DFT results

- In2CuAsTe2 [I-4m2]: r²SCAN+rVV10 thermal pressure at 300 K (a) 1.1 MPa/K, thermal pressure at 300 K (b) 1.1 MPa/K, thermal pressure at 300 K (c) 1.2 MPa/K
- scheelite SrWO4 [I41/a]: DFT-r2SCAN thermal pressure at 300 K (a) 2.4 MPa/K, thermal pressure at 300 K (b) 2.4 MPa/K, thermal pressure at 300 K (c) 2.7 MPa/K
- C54 titanium digermanide: DFT-r2SCAN thermal pressure at 300 K (a) 4.2 MPa/K, thermal pressure at 300 K (b) 4.1 MPa/K, thermal pressure at 300 K (c) 5.2 MPa/K
- Al4HfC4 [P-3m1]: DFT-r2SCAN thermal pressure at 300 K (a) 2.9 MPa/K, thermal pressure at 300 K (b) 2.9 MPa/K, thermal pressure at 300 K (c) 3.8 MPa/K
- Ca2HfO4 [Pbam]: DFT-r2SCAN thermal pressure at 300 K (a) 4.2 MPa/K, thermal pressure at 300 K (b) 3.5 MPa/K, thermal pressure at 300 K (c) 4.1 MPa/K
- magnesium boron nitride (Mg3BN3) [P4/mmm]: DFT-r2SCAN thermal pressure at 300 K (a) 4.7 MPa/K, thermal pressure at 300 K (b) 4.7 MPa/K, thermal pressure at 300 K (c) 2.7 MPa/K